## CH3CH(CH2)CH3 detachment step on Al–Ru-terminated RuAl(110) (AlCp(CH3CH(CH2)CH3)2* → AlCp(CH3CH(CH2)CH3)* + CH3CH(CH2)CH3*)
harmonic transition-state theory on RPBE//rev-vdW-DF2 results
remark: an adsorbate's ring lies on the surface, and has nearly left its metal; the barrier may be too low, as DFT didn't follow the whole path
log10 of the forward rate coefficient in s⁻¹ at 200 °C: 7.1
log10 of the forward rate coefficient in s⁻¹ at 300 °C: 8.2
log10 of the forward rate coefficient in s⁻¹ at 400 °C: 9.0
log₁₀(k_−1/s⁻¹), reverse step, per site with θ = 1 for each reacting adsorbate, T = 300 °C: 4.3

## reaction Cu(CH3C(O)CHC(CH2)O)(P(CH3)3)* → Cu(P(CH3)3)* + CH3C(O)CHC(CH2)O* on Al/Cu-terminated θ-CuAl2(101)
harmonic transition-state theory on r²SCAN+rVV10//rev-vdW-DF2 results
remark: the same calculation in rev-vdW-DF2 missed its lab check on barriers; the saddle has no imaginary mode on a rigid slab; DFT didn't follow the whole path; an earlier saddle may be higher
log10 of the forward rate coefficient in s⁻¹ at 200 °C: 8.8
log10 of the forward rate coefficient in s⁻¹ at 300 °C: 9.6
log10 of the forward rate coefficient in s⁻¹ at 400 °C: 10.2
log₁₀(k_−1/s⁻¹), reverse step, per site with θ = 1 for each reacting adsorbate, T = 300 °C: 1.4

## scission of surface-bound CH3CH into surface-bound CH3 and CH on Ir(100)
harmonic transition-state theory on rev-vdW-DF2 results
remark: this method missed its lab check on barriers
log10 of the forward rate coefficient in s⁻¹ at 200 °C: 1.0
log10 of the forward rate coefficient in s⁻¹ at 300 °C: 3.1
log10 of the forward rate coefficient in s⁻¹ at 400 °C: 4.6
log₁₀(k_−1/s⁻¹), reverse step, per site with θ = 1 for each reacting adsorbate, T = 300 °C: -2.2

## reaction Sc(Me-amd)Cp2* → Sc(Me-amd)(Cp)* + (Cp)* on Al/Sc-terminated Al3Sc(111) precovered with 2.0 (Cp) per nm², 2.03 nm² cell, Me-amd: N,N'-dimethylacetamidinate
harmonic transition-state theory on optB88-vdW//rev-vdW-DF2 results
remark: the same calculation in rev-vdW-DF2 missed its lab check on clean surfaces' barriers; the path may rise further; only an estimate, as no saddle converged; may be too fast, as any rise to the separated fragments isn't counted
log10 of the forward rate coefficient in s⁻¹ at 200 °C: 4.6
log10 of the forward rate coefficient in s⁻¹ at 300 °C: 5.9
log10 of the forward rate coefficient in s⁻¹ at 400 °C: 6.7

## CH3C(CH)NH2* → CH3C(C)NH2* + H* on Pt(111)
harmonic transition-state theory on RPBE//rev-vdW-DF2 results
log10 of the forward rate coefficient in s⁻¹ at 200 °C: 11.9
log10 of the forward rate coefficient in s⁻¹ at 300 °C: 12.3
log10 of the forward rate coefficient in s⁻¹ at 400 °C: 12.7
log₁₀(k_−1/s⁻¹), reverse step, per site with θ = 1 for each reacting adsorbate, T = 300 °C: 4.5

## H2O2(ad) → OOH(ad) + H(ad) on Cp/Rh(111) (Cp precoverage 1.9 × 10¹⁴ cm⁻²), surface cell area 1.57 nm²
harmonic transition-state theory on r²SCAN+rVV10//rev-vdW-DF2 results
remark: the same calculation in rev-vdW-DF2 missed its lab check on clean surfaces' barriers; the slab's lower magnetic state isn't used; may be too fast, as any rise to the separated fragments isn't counted; a reactant or product has no intact minimum; further bonds break past the saddle
log10 of the forward rate coefficient in s⁻¹ at 200 °C: 8.5
log10 of the forward rate coefficient in s⁻¹ at 300 °C: 9.3
log10 of the forward rate coefficient in s⁻¹ at 400 °C: 9.8

## the reaction H2O* + I* → HI* + OH* on Al-terminated D023-ZrAl3(110)
harmonic transition-state theory on RPBE//rev-vdW-DF2 results
log10 of the forward rate constant in site⁻¹ s⁻¹ at 200 °C and unit coverages: 3.9
log10 of the forward rate constant in site⁻¹ s⁻¹ at 300 °C and unit coverages: 5.3
log10 of the forward rate constant in site⁻¹ s⁻¹ at 400 °C and unit coverages: 6.3
log₁₀(k_−1/s⁻¹), reverse step, per site with θ = 1 for each reacting adsorbate, T = 300 °C: 9.8

## reaction Cu(hfac)2* + O* → Cu(hfac)* + CF3C(O)2CHC(CF3)O* on Cu(111), hfac: hexafluoroacetylacetonate
harmonic transition-state theory on optB88-vdW//rev-vdW-DF2 results
remark: the same calculation in rev-vdW-DF2 missed its lab check on barriers; only an estimate, as no saddle converged
log10 of the forward rate constant in site⁻¹ s⁻¹ at 200 °C and unit coverages: 4.5
log10 of the forward rate constant in site⁻¹ s⁻¹ at 300 °C and unit coverages: 5.8
log10 of the forward rate constant in site⁻¹ s⁻¹ at 400 °C and unit coverages: 6.7
log₁₀(k_−1/s⁻¹), reverse step, per site with θ = 1 for each reacting adsorbate, T = 300 °C: 7.6

## the reaction Ru(PhEt)(chd)* → Ru(PhEt)* + chd* on Ru(10-11), PhEt: ethylbenzene, chd: 1,3-cyclohexadiene
harmonic transition-state theory on rev-vdW-DF2 results
remark: this method missed its lab check on barriers; an adsorbed state has a lower form, perhaps behind a barrier; only an estimate, as no saddle converged
log10 of the forward rate coefficient in s⁻¹ at 200 °C: -11.6
log10 of the forward rate coefficient in s⁻¹ at 300 °C: -7.1
log10 of the forward rate coefficient in s⁻¹ at 400 °C: -3.9

## the reaction HfHCl2* → HfHCl* + Cl* on Hf/N-terminated HfN(100)
harmonic transition-state theory on optB88-vdW//rev-vdW-DF2 results
remark: the same calculation in rev-vdW-DF2 missed its lab check on barriers
log10 of the forward rate coefficient in s⁻¹ at 200 °C: 5.6
log10 of the forward rate coefficient in s⁻¹ at 300 °C: 6.9
log10 of the forward rate coefficient in s⁻¹ at 400 °C: 7.7
log₁₀(k_−1/s⁻¹), reverse step, per site with θ = 1 for each reacting adsorbate, T = 300 °C: 8.5

## CH3NC(CH3)N* → CH3NC(CH2)N* + H* on the Al-terminated NiAl(100) surface
harmonic transition-state theory on optB88-vdW//rev-vdW-DF2 results
remark: the same calculation in rev-vdW-DF2 missed its lab check on barriers
log10 of the forward rate coefficient in s⁻¹ at 200 °C: 2.5
log10 of the forward rate coefficient in s⁻¹ at 300 °C: 4.2
log10 of the forward rate coefficient in s⁻¹ at 400 °C: 5.4
log₁₀(k_−1/s⁻¹), reverse step, per site with θ = 1 for each reacting adsorbate, T = 300 °C: -1.2

## reaction MoH2Cp2* → MoH2(Cp)* + (Cp)* on Mo(111)
harmonic transition-state theory on RPBE//rev-vdW-DF2 results
remark: an adsorbate's ring lies on the surface, and has nearly left its metal; the barrier may be far too high, as the path may not begin at the reactant's lowest pose; it probably has a faster way to split; no saddle, as the path falls straight to the products
log10 of the forward rate coefficient in s⁻¹ at 200 °C: 1.4
log10 of the forward rate coefficient in s⁻¹ at 300 °C: 3.6
log10 of the forward rate coefficient in s⁻¹ at 400 °C: 5.1